First-principles data

GeTe2Y3 [Immm, orthorhombic], (100) slab, 4.2-Å-thick slab
functional: HSE06
remark: doubtful: it includes the strain energy of another functional's geometry
surface formation energy: 0.91 J m⁻²

AgAlLaY [P4mm, tetragonal], (110) slab, 10.1-Å-thick slab
functional: HSE06
remark: doubtful: it includes the strain energy of another functional's geometry
surface formation energy: 1.00 J m⁻²

AgMo3 [Cmmm, orthorhombic], (010) slab, 6.5-Å-thick slab
functional: PET-OMat-S (machine-learned potential)
surface formation energy: 2.06 J m⁻²

CoHfSi3 [Cmmm, orthorhombic], (100) slab, 7.6-Å-thick slab
functional: PET-OMat-S (machine-learned potential)
surface formation energy: 1.68 J m⁻²

PtRh4Ta5 [P4/mmm, tetragonal], (101) slab, 11.2-Å-thick slab
functional: GGA-PBEsol
surface formation energy: 2.90 J m⁻²

AsAuTe [Cm, monoclinic], (010) slab, 4.0-Å-thick slab
functional: LDA
remark: doubtful: it includes the strain energy of another functional's geometry
surface formation energy: 0.48 J m⁻²

InNiSb [F-43m, cubic], (110) slab, 4.4-Å-thick slab
functional: HSE06
remark: doubtful: it includes the strain energy of another functional's geometry
surface formation energy: 0.74 J m⁻²

AgLa2Mg4Pt [Amm2, orthorhombic], (110) slab, 9.7-Å-thick slab
functional: HSE06
remark: doubtful: it includes the strain energy of another functional's geometry
surface formation energy: 1.13 J m⁻²

ordered Cd0.6Zn0.4Te [Cm, monoclinic], (010) slab, 6.7-Å-thick slab
functional: r²SCAN
surface formation energy: 0.30 J m⁻²

AuGeLaZn2 [I4mm, tetragonal], (100) slab, 8.5-Å-thick slab
functional: r²SCAN
surface formation energy: 1.16 J m⁻²

CdMg2Se2Te [Cmc21, orthorhombic], (100) slab, 13.0-Å-thick slab
functional: r²SCAN
surface formation energy: 0.47 J m⁻²

Al5LaY4 [P4/mmm, tetragonal], (101) slab, 10.6-Å-thick slab
functional: rev-vdW-DF2
remark: doubtful: it includes the strain energy of another functional's geometry
surface formation energy: 1.46 J m⁻²

MnPdP [P4/nmm], (100) surface, 7.3 Å film
functional: r²SCAN
surface formation energy: 1.13 J m⁻²

NbTa11 [Cmmm, orthorhombic], (010) slab, 13.9-Å-thick slab
functional: HSE06
remark: doubtful: it includes the strain energy of another functional's geometry
surface formation energy: 2.63 J m⁻²

Br2Li4O [I4/mmm, tetragonal], (100) slab, 7.8-Å-thick slab
functional: r²SCAN
surface formation energy: 0.39 J m⁻²

InAl2Sb3 [Cc], (010) surface, 20.0 Å film
functional: r²SCAN
surface formation energy: 0.56 J m⁻²

Al4Ir2Mn [R-3m, rhombohedral], (0001) slab, 6.7-Å-thick slab
functional: optB88-vdW
remark: doubtful: it includes the strain energy of another functional's geometry
surface formation energy: 1.88 J m⁻²

PuRu2Si2 [I4/mmm, tetragonal], (100) slab, 8.2-Å-thick slab
functional: r²SCAN
remark: doubtful: it includes the strain energy of another functional's geometry
surface formation energy: 2.27 J m⁻²

CaCuSb [P63/mmc], (11-20) surface, 4.4 Å film
functional: r²SCAN+SOC
surface formation energy: 0.87 J m⁻²

Co2Ni2Ru [C2/m, monoclinic], (100) slab, 3.6-Å-thick slab
functional: SevenNet-0 (machine-learned potential)
surface formation energy: 2.07 J m⁻²

Cd2Gd [P6/mmm, hexagonal], (11-20) slab, 4.9-Å-thick slab
functional: GGA-PBEsol
surface formation energy: 1.04 J m⁻²

BaScSi [P4/nmm, tetragonal], (100) slab, 4.8-Å-thick slab
functional: PET-OMat-S (machine-learned potential)
surface formation energy: 0.55 J m⁻²

CoRu3V4 [P4/mmm, tetragonal], (110) slab, 6.3-Å-thick slab
functional: MACE-MPA-0 (machine-learned potential)
surface formation energy: 2.01 J m⁻²

GeIrSe [P21, monoclinic], (100) slab, 11.2-Å-thick slab
functional: OFR2
remark: doubtful: it includes the strain energy of another functional's geometry
surface formation energy: 1.01 J m⁻²